Calculated properties

VMoCo₆ (P4/mmm) by r2SCAN+SOC → MCA constant 0.063 MJ/m³, E_MCA 0.0049 meV per magnetic atom, magnetocrystalline anisotropy field μ₀H_A 0.43 T, hardness parameter κ 0.77, theoretical maximum energy product 27 kJ/m³